1. a-InGaO (In:Ga = 1:5), Ga atom (bonded to 5 O; 2.84 Å from the defect) at an O vacancy (charge +2; the missing O was bonded to 3 Ga; nearest metals Ga at 2.0 Å, Ga at 2.0 Å, Ga at 2.3 Å, Ga at 2.8 Å and Ga at 3.0 Å): r2SCAN meta-GGA (remark: not checked against measurements; a learned potential made the glass; without the cell's charged background, about 0.2 eV higher per unit of positive charge; with the core hole its sign may differ) initial-state Ga 1s core-level shift (CLS) from the mean Ga binding energy in the defect-free film 0.56 eV, Ga 1s binding energy shift without final-state effects, relative to the same atom in the absence of the defect 0.26 eV
2. isolated Sc atom dissolved in sp²-bonded a-BN, q = +2 e, Fermi level in mid-gap, arithmetic mean over the global-minimum sites of the cells: PBEsol on r²SCAN geometries (remark: not checked against measurements; the glass is a bond-switching model; charge or spin leaves the guest in some cells; the guest binds to a flaw of the glass in some cells; the glass settled further in some cells; this method may prefer other sites) E$_{sol}$ vs. bulk Sc -2.53 eV, formation energy with μ_Sc set to the energy of an isolated Sc atom -7.06 eV
3. the reaction Rh(CH2CHCHCH2)(Cp)* → Rh(CH2CHCHCH2)* + (Cp)* on Rh(100): optB88-vdW//rev-vdW-DF2 (remark: the same calculation in rev-vdW-DF2 missed its lab check; an adsorbate's ring lies on the surface, and has nearly left its metal; it probably has a faster way to split) activation energy from the adsorbed reactant 0.59 eV
4. amorphous Ga-Zn oxide (Ga:Zn = 2:1), Ga atom (with a share of the trapped electrons; neighbours O at 1.85, 1.88 and 1.90 Å; nearest metal Zn at 2.49 Å; 4.39 Å from the defect) at interstitial H (charge -1; as a hydroxyl; nearest metals Ga at 2.3 Å, Zn at 2.4 Å, Ga at 2.5 Å, Ga at 2.5 Å and Zn at 2.7 Å): r2SCAN meta-GGA (remark: such values missed their lab check; a learned potential made the glass; metals trap two of the electrons; includes a lasting rearrangement of the glass) ⁷¹Ga quadrupole coupling constant (C_Q) -11.8 MHz, η (EFG) 0.82
5. GaF$_{3}$(01-12) (5-fold-coordinated site), ligand transfer F* + SOCl2 → Cl* + SOFCl, which hands Cl to a top Ga atom (originally bonded to 5 F), surface area of 2.01 nm² per cell: HSE06-D3(BJ)//r²SCAN+rVV10 (remark: not checked against measurements; the ligand ends on another atom) ΔE$_{r}$ from the lowest-energy bound state found to the separated products 1.19 eV
6. bixbyite In$_{2}$O$_{3}$, vacancy–Ga defect pair (VIn–GaIn), 6-fold O-coordinated In site (mean distance 2.19 Å) and 6-fold O-coordinated In site (mean distance 2.19 Å), total magnetic moment 2 μB for q = +1 and 1 μB for q = 0: DD-r²SCAN (remark: the same atoms are lower as another defect; such values missed their lab check) E(q = +1, R$_{eq}$ of q = 0) − E(q = +1, R$_{eq}$ of q = +1) 1.07 eV, Huang–Rhys factor in charge state +1, starting from the geometry of charge state 0 34, effective harmonic phonon energy of the q = +1 potential energy curve in the +1/0 configuration coordinate diagram 28 meV, E(q = 0, R$_{eq}$ of q = +1) − E(q = 0, R$_{eq}$ of q = 0) 1.18 eV, Huang–Rhys factor in charge state 0, starting from the geometry of charge state +1 34, effective harmonic phonon energy of the q = 0 potential energy curve in the +1/0 configuration coordinate diagram 31 meV
7. a-GaZnO (Ga:Zn = 1:1), Zn atom (bonded to 4 O; 2.80 Å from the defect) at interstitial H (charge +1; as a hydroxyl; nearest metals Ga at 2.4 Å, Zn at 2.7 Å, Ga at 2.8 Å, Zn at 2.8 Å and Ga at 3.4 Å): r2SCAN meta-GGA (remark: such values missed their lab check; a learned potential made the glass) ⁶⁷Zn NMR quadrupolar coupling parameter C_Q -14.1 MHz, η (EFG) 0.76
8. reactant complex of the gas-phase ligand exchange Sn(N(CH3)2)4 + Zn(C2H5)2 → Sn(N(CH3)2)3(C2H5) + Zn(N(CH3)2)(C2H5), singlet state: ωB97M-V//ωB97X-D3(BJ) (remark: not checked against measurements) enthalpy relative to the separated reactants at 298 K -54.9 kJ mol⁻¹
9. HfF4(100), reaction Hf* + 4 F* + 2 iPrOH(g) → Hf vacancy + HfF2(OiPr)2(g) + 2 HF(g) at a top Hf atom (originally bonded to 6 F), 1.52 nm² cell: rev-vdW-DF2//r²SCAN+rVV10 (remark: r2SCAN+rVV10 missed its lab check on which materials etch) overall reaction energy per atom removed 3.39 eV
10. IrSi (Pnma), Co migration by the vacancy mechanism, on Ir's site, paired with a vacancy of Ir, axes b < a < c: PBEsol on r²SCAN geometries (remark: the same calculation in r2SCAN missed its lab check) diffusion activation energy at constant vacancy concentration 2.84 eV
11. amorphous SiO$_{2}$ slab bearing 1.4 free OH groups per square nanometer, one impact of a neutral 25 eV Xe atom, incidence along the surface normal, impact parameter 0.34 Å with respect to O at 0.6 Å depth and 1.46 Å with respect to Si at 1.2 Å depth, surface temperature 0 K, depth counted downward from the top host atom: r²SCAN molecular dynamics (remark: the total energy wasn't well conserved; one trajectory, not a mean; a learned potential made the glass) projectile kinetic energy E$_{k}$ at time 64.3 fs 7.45 eV, projectile kinetic energy E$_{k}$ at time 85.3 fs 5.03 eV, projectile kinetic energy E$_{k}$ at time 176.8 fs 5.13 eV, projectile kinetic energy E$_{k}$ at time 295.3 fs 0.22 eV, projectile kinetic energy E$_{k}$ at time 416.8 fs 1.33 eV, projectile kinetic energy E$_{k}$ at time 578.8 fs 0.70 eV
12. non-crystalline In–Ga–Zn oxide with [In]:[Ga]:[Zn] = 2:1:1, In atom (bonded to 5 O; 2.82 Å from the defect) at interstitial H (charge -1; as a hydroxyl; nearest metals In at 2.4 Å, Ga at 2.5 Å, In at 2.8 Å, In at 2.8 Å and In at 3.2 Å): LAK on r²SCAN geometries (remark: such values missed their lab check, which had only other elements; a learned potential made the glass; it may ionize in a larger cell; metals trap two of the electrons, and in HSE06 such forms are almost never as stable as charge +1; includes a lasting rearrangement of the glass) ¹¹⁵In quadrupole coupling C_Q (eQV_zz/h) 80 MHz